r2SCAN+rVV10 run on NaBr (100)/SrSi6N8 (100) interface finished: W_sep = 0.582 J/m², shortest nearest-neighbor distance across the interface = 2.27 Å, interface dipole Δ = -1.06 eV
r2SCAN+rVV10 run on Cmcm MgTi2O5(110) on Pmc21 InGaN2(010) [wurtzite (10-10)] finished: W_sep = 2.19 J/m², shortest nearest-neighbor distance across the interface = 1.95 Å, interface dipole Δ = 0.132 eV